compound & space group & case & method & remark & result \\
\hline
Sn$_{5}$BaTe$_{6}$ & C2/m & neutral Te vacancy (V$_\text{Te}$) (site 1 of 2), supercell size: 36 atoms, reference: pure elements & PET-MAD-S 1.6 (machine-learned potential) & - & E$_{f}$ 2.0 eV \\
Ta2VN3 & R32 & - & DFT-r2SCAN & - & compression modulus 354 GPa \\
SnCu$_{2}$Hf$_{2}$SiAsP & I2$_{1}$2$_{1}$2$_{1}$ & - & r2SCAN+SOC & doubtful: it includes the strain energy of another functional's geometry & Hf$_{2}$Cu$_{2}$SnSiAs$_{2}$–Hf$_{2}$Cu$_{2}$SnSiP$_{2}$ mixing energy (P$\bar{4}$m2 endmembers as reference) 4.690 meV per atom \\
W$_{3}$Ta$_{5}$ & P4/mmm & Pb dopant on a Ta site (Pb$_\text{Ta}$) (site 3 of 3), 1 in every 20 substituted & DFT-PBEsol & - & energy of substitution 2.3 eV \\
ZrSSe & Pmn2$_{1}$ & ultrathin sheet, N = 5 layers & r2SCAN+D3(BJ) & doubtful & ionization energy 6.1 eV \\
spinel dimagnesium silicate & - & Te dopant on a Si site (Te$_\text{Si}$), 1 in every 8 substituted & MACE-MPA-0 (machine-learned potential) & - & energy of substitution 5.8 eV \\
ZnNi$_{2}$Co(100) & I4/mmm & 3.5-Å-thick slab & DFT (LDA) & - & electron work function 4.7 eV \\
InCd$_{4}$Rh$_{6}$Mn & Amm2 & - & PET-OMat-S (machine-learned potential) & - & E$_{form}$ -0.1 eV atom⁻¹ \\
Al$_{3}$Fe$_{4}$Mn & P4/mmm & Cd dopant on an Al site (Cd$_\text{Al}$) (8-fold site), 1 in every 12 substituted & DFT-PBEsol & - & energy of substitution 2.8 eV \\
SrCuAs & - & (11-20) film, about 8 Å thick (on the ordered crystal's own axes) & DFT-r2SCAN & - & ionization energy 3.3 eV \\
copper indium ditelluride & I$\bar{4}$2d & Zn dopant on a Cu site (Zn$_\text{Cu}$), 1 in every 8 substituted & optB88-vdW & doubtful: it includes the strain energy of another functional's geometry & energy of substitution -0.1 eV \\
SnV$_{12}$Ge$_{3}$ & Pmmm & - & DFT-r2SCAN & - & near-Fermi-level density of states (DOS, window half-width ≈ 0.4 eV) 1.159 states/eV per atom \\
ZnGeSe & P3m1 & - & DFT-PBEsol & - & average volume per atom 19 Å³ per atom \\
Al4Se5S & Cm & - & PET-MAD-S 1.6 (machine-learned potential) & - & transverse sound velocity v$_{t}$ of the polycrystalline aggregate 2.476 km/s; Debye temperature Θ$_{D}$ from the average sound velocity 279.9 K \\
Pt$_{5}$Mg$_{2}$P$_{2}$ & P4/mmm & - & MS-B86bl & - & near-Fermi-level density of states (DOS, window half-width ≈ 0.4 eV) 0.259 states/eV per atom \\
KYGeS4 & P2_1 & neutral vacancy on the K sublattice (V_{K}), 28-atom cell, from the pure elements & DFT-r2SCAN & - & E$_{f}$ 4.4 eV \\